DFT results

Q: What does r2SCAN, for the best-conducting or the mean polarisation give for Zn8BN (space group P3m1) (remark: above a zero of ε1 at 1.73 eV that is too damped to count)?
A: The energy of the first plasmon for the polarisation of highest conductivity or averaged over polarisations is 10.40 eV.